| Crystal | Space group | Functional | Result |
|---|---|---|---|
| BaSnO$_{2}$ | P2$_{1}$/c | r2SCAN | single-axis rms displacement u$_{rms}$ (Ba, 0 K) 0.041 Å; single-axis rms displacement u$_{rms}$ (Sn, 0 K) 0.038 Å; single-axis rms displacement u$_{rms}$ (O, 0 K) 0.068 Å |
| MgGaCrS$_{4}$ | Imma | r2SCAN | single-axis rms displacement u$_{rms}$ (Mg, 0 K) 0.056 Å; single-axis rms displacement u$_{rms}$ (Ga, 0 K) 0.045 Å; single-axis rms displacement u$_{rms}$ (Cr, 0 K) 0.042 Å; single-axis rms displacement u$_{rms}$ (S, 0 K) 0.049 Å |